Computed values

* wurtzite GaN (P63mc), Mg on Ga's site next to a vacancy of N, in its lowest form at each charge: DFT-HSE06 (remark: not checked against measurements) lowest eigenvalue of the elastic dipole tensor in charge state +2, with the Fermi level at the VBM (positive for lattice expansion) 10.9 eV, middle eigenvalue of the elastic dipole tensor, charge state +2, E_F at the valence band maximum (positive for lattice expansion) 16.6 eV, maximum principal elastic dipole, charge +2, E_F − E_VBM = 0 (positive for expansion) 18.8 eV
* Si, Zn substitutional complexed with a monovacancy, ground-state configuration in each charge state: DD-r2SCAN lowest principal value of the force dipole tensor at defect charge q = 0 (positive when it dilates the crystal) -22.5 eV, intermediate eigenvalue of the elastic dipole tensor in charge state 0 (positive for lattice expansion) -10.8 eV, highest principal component of the elastic dipole tensor, P_max (charge state 0, positive for expansion of the host) -10.8 eV
* baddeleyite-type HfO2, Hf self-interstitial, ground-state configuration in each charge state: HSEsol (remark: the supercell may bias an open shell's anisotropy; not checked against measurements) lowest eigenvalue of the elastic dipole tensor in charge state +3, with the Fermi level at the VBM (positive for lattice expansion) 12.0 eV, middle eigenvalue of the elastic dipole tensor, charge state +3, E_F at the valence band maximum (positive for lattice expansion) 23.5 eV, maximum principal elastic dipole, charge +3, E_F − E_VBM = 0 (positive for expansion) 29.6 eV
* alpha-quartz SiO2 (P3221), Zn on Si's site, in its lowest form at each charge: DFT-HSE06 (remark: not checked against measurements) lowest eigenvalue of the elastic dipole tensor in charge state -2, with the Fermi level at the VBM (positive for lattice expansion) 0.1 eV, middle eigenvalue of the elastic dipole tensor, charge state -2, E_F at the valence band maximum (positive for lattice expansion) 0.2 eV, maximum principal elastic dipole, charge -2, E_F − E_VBM = 0 (positive for expansion) 6.8 eV
* 4H-SiC, substitutional B on the Si site, ground-state configuration in each charge state: DD-r2SCAN (remark: not checked against measurements) lowest eigenvalue of the elastic dipole tensor in charge state -1, with the Fermi level at the VBM (positive for lattice expansion) -10.4 eV, middle eigenvalue of the elastic dipole tensor, charge state -1, E_F at the valence band maximum (positive for lattice expansion) -10.4 eV, maximum principal elastic dipole, charge -1, E_F − E_VBM = 0 (positive for expansion) -5.8 eV
* β-Si3N4 (P63/m, no. 176), N vacancy complexed with the Si vacancy, ground-state configuration in each charge state: DFT-HSE06 (remark: the supercell may bias an open shell's anisotropy; not checked against measurements) lowest principal value of the force dipole tensor at defect charge q = 0 (positive when it dilates the crystal) 5.1 eV, intermediate eigenvalue of the elastic dipole tensor in charge state 0 (positive for lattice expansion) 7.9 eV, highest principal component of the elastic dipole tensor, P_max (charge state 0, positive for expansion of the host) 15.9 eV
* sinoite (Si2N2O), substitutional Cu on the Si site, ground-state configuration in each charge state: DFT-r2SCAN (remark: not checked against measurements) lowest eigenvalue of the elastic dipole tensor in charge state -3, with the Fermi level at the VBM (positive for lattice expansion) 11.5 eV, middle eigenvalue of the elastic dipole tensor, charge state -3, E_F at the valence band maximum (positive for lattice expansion) 17.0 eV, maximum principal elastic dipole, charge -3, E_F − E_VBM = 0 (positive for expansion) 19.6 eV
* α-Al2O3, W in an interstitial position, ground-state configuration in each charge state: DFT-r2SCAN (remark: the supercell may bias an open shell's anisotropy; not checked against measurements) lowest eigenvalue of the elastic dipole tensor in charge state +1, with the Fermi level at the VBM (positive for lattice expansion) 27.9 eV, middle eigenvalue of the elastic dipole tensor, charge state +1, E_F at the valence band maximum (positive for lattice expansion) 31.1 eV, maximum principal elastic dipole, charge +1, E_F − E_VBM = 0 (positive for expansion) 38.4 eV
* ZnO, substitutional P on the Zn site, ground-state configuration in each charge state: DD-r2SCAN (remark: not checked against measurements) lowest eigenvalue of the elastic dipole tensor in charge state +3, with the Fermi level at the VBM (positive for lattice expansion) 8.0 eV, middle eigenvalue of the elastic dipole tensor, charge state +3, E_F at the valence band maximum (positive for lattice expansion) 11.2 eV, maximum principal elastic dipole, charge +3, E_F − E_VBM = 0 (positive for expansion) 11.2 eV
* monoclinic ZrO2 (P21/c), Ge on Zr's site next to interstitial F, in its lowest form at each charge: DFT-HSE06 (remark: not checked against measurements) lowest eigenvalue of the elastic dipole tensor in charge state -1, with the Fermi level at the VBM (positive for lattice expansion) -11.2 eV, middle eigenvalue of the elastic dipole tensor, charge state -1, E_F at the valence band maximum (positive for lattice expansion) -1.4 eV, maximum principal elastic dipole, charge -1, E_F − E_VBM = 0 (positive for expansion) 5.5 eV
* InGaZnO4 (P2/m, no. 10), substitutional Hf on the In site complexed with substitutional Li on the Zn site, no cation disorder, lowest-energy defect geometry at each charge: HSEsol (remark: the pair may not be bound; the supercell may bias an open shell's anisotropy; not checked against measurements) lowest eigenvalue of the elastic dipole tensor in charge state +2, with the Fermi level at the VBM (positive for lattice expansion) -3.8 eV, middle eigenvalue of the elastic dipole tensor, charge state +2, E_F at the valence band maximum (positive for lattice expansion) 1.9 eV, maximum principal elastic dipole, charge +2, E_F − E_VBM = 0 (positive for expansion) 8.4 eV
* rutile GeO2, substitutional As on the Ge site complexed with substitutional F on the O site, ground-state configuration in each charge state: DD-r2SCAN (remark: not checked against measurements) lowest principal value of the force dipole tensor at defect charge q = 0 (positive when it dilates the crystal) 15.7 eV, intermediate eigenvalue of the elastic dipole tensor in charge state 0 (positive for lattice expansion) 16.6 eV, highest principal component of the elastic dipole tensor, P_max (charge state 0, positive for expansion of the host) 23.0 eV
* MgO, substitutional N on the O site complexed with the O vacancy, ground-state configuration in each charge state: DFT-HSE06 (remark: not checked against measurements) lowest eigenvalue of the elastic dipole tensor in charge state +1, with the Fermi level at the VBM (positive for lattice expansion) 5.4 eV, middle eigenvalue of the elastic dipole tensor, charge state +1, E_F at the valence band maximum (positive for lattice expansion) 8.4 eV, maximum principal elastic dipole, charge +1, E_F − E_VBM = 0 (positive for expansion) 9.1 eV
* monoclinic Ga2O3, substitutional N on the O site complexed with substitutional N on the O site, ground-state configuration in each charge state: DD-r2SCAN (remark: not checked against measurements) lowest eigenvalue of the elastic dipole tensor in charge state +2, with the Fermi level at the VBM (positive for lattice expansion) -1.5 eV, middle eigenvalue of the elastic dipole tensor, charge state +2, E_F at the valence band maximum (positive for lattice expansion) 10.9 eV, maximum principal elastic dipole, charge +2, E_F − E_VBM = 0 (positive for expansion) 15.6 eV
* wurtzite AlN (P63mc), O on N's site next to O on N's site, in its lowest form at each charge: DD-r2SCAN (remark: not checked against measurements) lowest eigenvalue of the elastic dipole tensor in charge state -2, with the Fermi level at the VBM (positive for lattice expansion) -1.3 eV, middle eigenvalue of the elastic dipole tensor, charge state -2, E_F at the valence band maximum (positive for lattice expansion) 22.3 eV, maximum principal elastic dipole, charge -2, E_F − E_VBM = 0 (positive for expansion) 23.8 eV
* zinc-blende SiGe (F-43m), vacancy of Si next to interstitial H, an ordered alloy, in its lowest form at each charge: DD-r2SCAN (remark: the spin is unsure; not checked against measurements) lowest eigenvalue of the elastic dipole tensor in charge state -1, with the Fermi level at the VBM (positive for lattice expansion) -5.6 eV, middle eigenvalue of the elastic dipole tensor, charge state -1, E_F at the valence band maximum (positive for lattice expansion) -5.6 eV, maximum principal elastic dipole, charge -1, E_F − E_VBM = 0 (positive for expansion) 1.6 eV